DFT results

Task: estimate the LAK on r2SCAN geometries result for In-doped Si3Ge (P-4m2, 2.08% of Ge sites substituted, 2.5×10²⁰ cm⁻³) (ordered alloy, periodic array of neutral dopants, at the undoped r2SCAN lattice, no spin-orbit coupling) (remark: not checked against measurements).
Answer: root-mean-square matrix element for hole scattering by dopants, multiplied by the cell volume, at wavevector transfer 0.40 Å⁻¹ and 0.08 eV from the band edge 370 eV Å³

Q: What does LAK on r2SCAN geometries give for Ge (Fd-3m) doped with 0.463 at.% substitutional In (2.0×10²⁰ cm⁻³) (periodic array of neutral dopants, at the undoped r2SCAN lattice, no spin-orbit coupling, conduction band edge taken at L) (remark: not checked against measurements)?
A: The root-mean-square matrix element for hole scattering by dopants, multiplied by the cell volume, at wavevector transfer 0.37 Å⁻¹ and 0.16 eV from the band edge is 130 eV Å³.

Task: estimate the LAK on r2SCAN geometries result for bulk InP (F-43m) in which 3.7% of the indium sites are occupied by magnesium (impurity density 7.3×10²⁰ cm⁻³) (periodic array of neutral dopants, at the undoped r2SCAN+rVV10 lattice, no spin-orbit coupling) (remark: not checked against measurements).
Answer: root-mean-square matrix element for hole scattering by dopants, multiplied by the cell volume, at wavevector transfer 0.62 Å⁻¹ and 0.28 eV from the band edge 7 eV Å³

Task: estimate the r2SCAN result for indium-doped 4H-SiC (P6_3mc) containing 1.3×10²¹ cm⁻³ of substitutional In_C (2.78% of that sublattice) (periodic array of neutral dopants, site beside 4 Si (hexagonal), at the undoped r2SCAN lattice, site symmetry 3m, no spin-orbit coupling) (remark: not checked against measurements; another form is close in energy, and other methods may prefer it).
Answer: root-mean-square matrix element for hole scattering by dopants, multiplied by the cell volume, at wavevector transfer 0.79 Å⁻¹ and 0.27 eV from the band edge 81 eV Å³

Q: What does TASK on r2SCAN geometries give for B-doped Si3Ge (P-4m2, 2.08% of Ge sites substituted, 2.5×10²⁰ cm⁻³) (ordered alloy, periodic array of neutral dopants, at the undoped r2SCAN lattice, no spin-orbit coupling) (remark: not checked against measurements)?
A: The root-mean-square matrix element for hole scattering by dopants, multiplied by the cell volume, at wavevector transfer 0.40 Å⁻¹ and 0.08 eV from the band edge is 65 eV Å³.

Q: What does TASK on r2SCAN geometries give for Ge (Fd-3m) doped with 0.463 at.% substitutional B (2.0×10²⁰ cm⁻³) (periodic array of neutral dopants, at the undoped r2SCAN lattice, no spin-orbit coupling, conduction band edge taken at L) (remark: not checked against measurements)?
A: The root-mean-square matrix element for hole scattering by dopants, multiplied by the cell volume, at wavevector transfer 0.37 Å⁻¹ and 0.16 eV from the band edge is 46 eV Å³.

Task: estimate the r2SCAN on r2SCAN+rVV10 geometries result for As-substituted 2H-WSe2 (P63/mmc, 1.56% of Se replaced, N_As = 5.0×10²⁰ cm⁻³) (bulk layered crystal, periodic array of neutral dopants, at the undoped r2SCAN+rVV10 lattice, no spin-orbit coupling) (remark: not checked against measurements).
Answer: root-mean-square matrix element for hole scattering by dopants, multiplied by the cell volume, at wavevector transfer 0.95 Å⁻¹ and 0.27 eV from the band edge 8 eV Å³

Q: What does LAK on r2SCAN geometries give for InP (F-43m) with Be on 1.56% of the In sites (3.1×10²⁰ cm⁻³) (periodic array of neutral dopants, at the undoped r2SCAN+rVV10 lattice, no spin-orbit coupling) (remark: not checked against measurements)?
A: The root-mean-square matrix element for hole scattering by dopants, multiplied by the cell volume, at wavevector transfer 0.46 Å⁻¹ and 0.16 eV from the band edge is 19 eV Å³.